HSE06 gives AgIrPt2Se6 (P-31m) a calculated lowest direct bandgap of 0.78 eV.

r²SCAN+U predicts that the (111) surface of Ca4Fe14O25 (C2) (remark: may be polar) has a surface formation energy of 1.1 J m-2.

HSE06 predicts that ordered Mg1.5Cd0.5RhCuSb2 (Pm) has a calculated band gap of 0.0 eV.

r²SCAN+U, from the elastic constants gives GeMo31O47N (P1) a polycrystalline P-wave velocity VP of 6.49 km s⁻¹, a transverse elastic wave velocity vt of the polycrystalline material of 3.05 km s⁻¹ and a ΘD (elastic) of 433 K.

r²SCAN+rVV10 predicts that CaCs2H4 (I4/mmm) has a heat of formation of -0.5 eV/atom.

r²SCAN gives the (011) surface of Rh3PtGe4 (Pm) a surface formation energy of 1.4 J m-2.

r²SCAN predicts that the (001) surface of ScTa4C4 (I4/m) has a surface formation energy of 2.0 J m-2.

r²SCAN+U gives Ca7Cu8NiO16 (Pmm2) a cell volume per atom of 12 Å³ per atom.

r²SCAN predicts that a Ni2PtTa(1 1 0) slab (I4/mmm) (no spin) has a work function φ of 4.6 eV.

r²SCAN predicts that Ac3GeS2 (Immm) has an incompressibility of 65 GPa.

r²SCAN gives a HfO2(1 1 0) slab (Pca21) a surface formation energy of 1.8 J m-2.

r²SCAN+rVV10 gives BaGeLa2S2 (P-3m1) a density of 5.16 g/cm³, a cohesive energy of 5.43 eV/atom and an electronic density of states at the Fermi level N(EF) of 0.173 per eV per atom.

r²SCAN predicts that Hg5Pd4Sb (Cmmm) has a density of 13.53 g/cm³, a signed distance to the hull of all other phases (positive above) of 110 meV/atom, a cohesive energy of 2.27 eV/atom and an electronic density of states at the Fermi level N(EF) of 0.36 per eV per atom.

HSE06 gives Al2Ga4O7 (Cmc21) a heat of formation of -2.2 eV/atom.

r²SCAN predicts that Mg6O8Ti (Fm-3m) has a heat of formation of -3.0 eV/atom.

GW (G0W0@r²SCAN) gives Ga2GeSiSe2 (R-3m) (start: r²SCAN) a calculated band gap of 1.4 eV.

G0W0@r²SCAN (with r²SCAN's spin-orbit coupling added) gives SSe4 (C2) a calculated lowest direct energy gap at the G0W0 level including spin–orbit interaction of 2.44 eV and a calculated ΔEg (direct minus fundamental, SOC-corrected G0W0) of 0.16 eV.

r²SCAN gives CuSbY (R3m) a density of 6.87 g/cm³, a cohesive energy of 4.35 eV/atom and an electronic density of states at the Fermi level N(EF) of 0.369 per eV per atom.

r²SCAN+rVV10 gives a MgMoS4(0 0 1) slab (C2/m) a depth of the valence band maximum below the vacuum level in semilocal DFT of 6.60 eV and a semilocal EA of 5.55 eV.

GGA-PBEsol gives As2Cu25Se10 (P1) a net magnetization of 0.0 μB per atom.

r²SCAN predicts that GaHfN2 (P3m1) has an incompressibility of 185 GPa.

HSE06 predicts that B2IN3Sr2 (P21) has a calculated lowest direct bandgap of 3.20 eV.

r²SCAN+rVV10 gives BaBr2 (P-3m1) a shear modulus G of 5 GPa and an elastic modulus of 14 GPa.

r²SCAN gives an Al2TaTi(1 0 0) slab (I4/mmm) a surface formation energy of 2.0 J m-2.